{"compound": "Sr2Bi2O2Se3", "space_group": "C2/m, no. 12", "system": "(010) facet, thickness t = 4.1 Å", "method": "DFT-PBEsol", "E_vac − E_CBM [eV]": 2.9}
{"compound": "silver aluminum selenide (AgAlSe2)", "space_group": "P3m1, no. 156", "system": "(11-20) facet, thickness t = 7.4 Å", "method": "optB88-vdW", "E_vac − E_CBM [eV]": 3.7}